First-principles data

Q: What does r2SCAN+rVV10 give for a shorted capacitor of wurtzite Al0.67Sc0.33N (0001) between Mo(110) electrodes (8 cation planes thick, ordered alloy with zigzag chains of the rarer cation, bcc Mo strained to fit the film, abrupt single-domain model, with Al in place of the metal of the electrode's first plane at its top interface, polarized away from the top interface, at the interface that the polarization points away from) (remark: not checked against measurements; an electrode reconstructed)?
A: The out-of-plane separation Δz between the film's outermost cations and the electrode's terminating plane is 2.55 Å, the interface-plane rumpling on the electrode side is 0.61 Å, the Bader charge per unit area of the electrode half nearer the interface is 6.16 e/nm², the mean QTAIM charge of the outermost N atoms in the film is -2.28 e and the maximum vertical offset Δz of the film's N from its outermost cations (positive toward the electrode) is 0.70 Å.

Q: What does r2SCAN+rVV10 give for a shorted capacitor of polar (Pca21) ZrO2 (001) between W(110) electrodes (10 cation planes thick, bcc W strained to fit the film, abrupt single-domain model, polarization counted from cubic fluorite, at the interface that the polarization points toward) (remark: not checked against measurements)?
A: The out-of-plane separation Δz between the film's outermost cations and the electrode's terminating plane is 2.56 Å, the interface-plane rumpling on the electrode side is 0.33 Å, the Bader charge per unit area of the electrode half nearer the interface is 0.02 e/nm², the mean QTAIM charge of the outermost O atoms in the film is -1.26 e and the maximum vertical offset Δz of the film's O from its outermost cations (positive toward the electrode) is 0.94 Å.

Q: What does r2SCAN+rVV10 give for a short-circuited TiN(111)/Hf0.5Zr0.5O2(001)/TiN(111) capacitor with a polar Pca2_1 film and Ti-terminated electrodes (8 cation planes thick, ordered alloy, rock-salt TiN strained to fit the film, abrupt single-domain model, polarization counted from cubic fluorite, with 1/2 O removed and 1/2 F added for each outermost cation at its top interface, polarized away from the top interface, at the interface that the polarization points toward) (remark: not checked against measurements; the film became distorted at an interface; the film reconstructed here)?
A: The out-of-plane separation Δz between the film's outermost cations and the electrode's terminating plane is 2.63 Å, the interface-plane rumpling on the electrode side is 0.22 Å, the Bader charge per unit area of the electrode half nearer the interface is 5.83 e/nm², the mean QTAIM charge of the outermost O atoms in the film is -1.41 e and the maximum vertical offset Δz of the film's O from its outermost cations (positive toward the electrode) is 1.54 Å.

Task: estimate the r2SCAN+rVV10 result for a shorted capacitor of polar (Pca21) Hf0.5Zr0.5O2 (001) between O-ended RuO2(100) electrodes (8 cation planes thick, ordered alloy, rutile RuO2 strained to fit the film, abrupt single-domain model, polarization counted from cubic fluorite, with 1 O added for each outermost cation at its top interface, polarized toward the top interface, at the interface that the polarization points away from) (remark: not checked against measurements).
Answer: out-of-plane separation Δz between the film's outermost cations and the electrode's terminating plane 1.76 Å, interface-plane rumpling on the electrode side 0.27 Å, Bader charge per unit area of the electrode half nearer the interface -0.24 e/nm², mean QTAIM charge of the outermost O atoms in the film -0.97 e and maximum vertical offset Δz of the film's O from its outermost cations (positive toward the electrode) 1.59 Å

Task: estimate the r2SCAN+rVV10 result for a wurtzite ZnO(0001) film sandwiched between N-terminated TiN(111) electrodes under short-circuit conditions (8 cation planes thick, rock-salt TiN strained to fit the film, single domain, at the interface that the polarization points toward) (remark: not checked against measurements; an electrode reconstructed; an interface reacted).
Answer: out-of-plane separation Δz between the film's outermost cations and the electrode's terminating plane 1.93 Å, interface-plane rumpling on the electrode side 0.08 Å, Bader charge per unit area of the electrode half nearer the interface -3.63 e/nm², mean QTAIM charge of the outermost O atoms in the film -1.25 e and maximum vertical offset Δz of the film's O from its outermost cations (positive toward the electrode) -0.62 Å

Q: What does r2SCAN+rVV10 give for a short-circuited TaN(111)/Hf0.5Zr0.5O2(001)/TaN(111) capacitor with a polar Pca2_1 film and Ta-terminated electrodes (8 cation planes thick, ordered alloy, rock-salt TaN strained to fit the film, abrupt single-domain model, polarization counted from cubic fluorite, with 1/2 O added for each outermost cation at its top interface, polarized away from the top interface, at the interface that the polarization points toward) (remark: not checked against measurements; an electrode reconstructed)?
A: The out-of-plane separation Δz between the film's outermost cations and the electrode's terminating plane is 2.54 Å, the interface-plane rumpling on the electrode side is 0.41 Å, the Bader charge per unit area of the electrode half nearer the interface is 1.36 e/nm², the mean QTAIM charge of the outermost O atoms in the film is -1.32 e and the maximum vertical offset Δz of the film's O from its outermost cations (positive toward the electrode) is 1.01 Å.

Q: What does r2SCAN+rVV10 give for a shorted capacitor of tetragonal (P4mm) KNbO3 (001) between Rh(001) electrodes (16 cation planes thick, ending in NbO2 below and KO above, fcc Rh strained to fit the film, abrupt single-domain model, polarized toward the top interface, at the interface that the polarization points away from) (remark: not checked against measurements)?
A: The out-of-plane separation Δz between the film's outermost cations and the electrode's terminating plane is 2.13 Å, the interface-plane rumpling on the electrode side is 0.02 Å, the Bader charge per unit area of the electrode half nearer the interface is 0.30 e/nm², the mean QTAIM charge of the outermost O atoms in the film is -1.15 e and the maximum vertical offset Δz of the film's O from its outermost cations (positive toward the electrode) is 0.06 Å.

Task: estimate the r2SCAN+rVV10 result for a w-GaN(0001) capacitor with RuO2-terminated SrRuO3(001) electrodes under short-circuit boundary conditions (8 cation planes thick, cubic perovskite SrRuO3 strained to fit the film, single domain, at the interface that the polarization points toward) (remark: not checked against measurements; an electrode reconstructed; an interface reacted).
Answer: out-of-plane separation Δz between the film's outermost cations and the electrode's terminating plane 2.07 Å, interface-plane rumpling on the electrode side 0.96 Å, Bader charge per unit area of the electrode half nearer the interface -4.57 e/nm², mean QTAIM charge of the outermost N atoms in the film -1.60 e and maximum vertical offset Δz of the film's N from its outermost cations (positive toward the electrode) -0.50 Å

Task: estimate the r2SCAN+rVV10 result for a shorted capacitor of tetragonal (P4mm) BaTiO3 (001) on SrO-ended SrRuO3(001) and under Pt(001) (17 cation planes thick, ending in TiO2, cubic perovskite SrRuO3 and fcc Pt strained to fit the film, abrupt single-domain model, polarized away from the top interface, reached by spontaneous reversal from the opposite polarity, at the interface that the polarization points toward) (remark: not checked against measurements).
Answer: out-of-plane separation Δz between the film's outermost cations and the electrode's terminating plane 1.88 Å, interface-plane rumpling on the electrode side 0.12 Å, Bader charge per unit area of the electrode half nearer the interface 0.63 e/nm², mean QTAIM charge of the outermost O atoms in the film -1.32 e and maximum vertical offset Δz of the film's O from its outermost cations (positive toward the electrode) -0.09 Å

Task: estimate the r2SCAN+rVV10 result for (001)-oriented polar orthorhombic HfO2 (space group Pca2_1) between short-circuited (110)-oriented molybdenum electrodes (8 cation planes thick, bcc Mo strained to fit the film, abrupt single-domain model, polarization counted from cubic fluorite, with 1/2 O added and 1/2 H added for each outermost cation at its top interface, polarized away from the top interface, at the interface that the polarization points toward) (remark: not checked against measurements).
Answer: out-of-plane separation Δz between the film's outermost cations and the electrode's terminating plane 2.58 Å, interface-plane rumpling on the electrode side 0.38 Å, Bader charge per unit area of the electrode half nearer the interface -0.28 e/nm², mean QTAIM charge of the outermost O atoms in the film -1.26 e and maximum vertical offset Δz of the film's O from its outermost cations (positive toward the electrode) 0.85 Å

Q: What does r2SCAN+rVV10 give for a short-circuited TiN(111)/HfO2(001)/TiN(111) capacitor with a polar Pca2_1 film and Ti-terminated electrodes (8 cation planes thick, rock-salt TiN strained to fit the film, abrupt single-domain model, polarization counted from cubic fluorite, with 1/2 O added for each outermost cation at its top interface, polarized away from the top interface, at the interface that the polarization points away from) (remark: not checked against measurements)?
A: The out-of-plane separation Δz between the film's outermost cations and the electrode's terminating plane is 2.84 Å, the interface-plane rumpling on the electrode side is 0.14 Å, the Bader charge per unit area of the electrode half nearer the interface is 9.07 e/nm², the mean QTAIM charge of the outermost O atoms in the film is -1.40 e and the maximum vertical offset Δz of the film's O from its outermost cations (positive toward the electrode) is 1.66 Å.

Task: estimate the r2SCAN+rVV10 result for a shorted capacitor of polar (Pca21) Hf0.5Zr0.5O2 (001) on Ti-ended TiN(111) and under Mo(110) (8 cation planes thick, ordered alloy, rock-salt TiN and bcc Mo strained to fit the film, abrupt single-domain model, polarization counted from cubic fluorite, polarized toward the top interface, at the interface that the polarization points away from) (remark: not checked against measurements).
Answer: out-of-plane separation Δz between the film's outermost cations and the electrode's terminating plane 2.79 Å, interface-plane rumpling on the electrode side 0.16 Å, Bader charge per unit area of the electrode half nearer the interface 6.18 e/nm², mean QTAIM charge of the outermost O atoms in the film -1.40 e and maximum vertical offset Δz of the film's O from its outermost cations (positive toward the electrode) 1.69 Å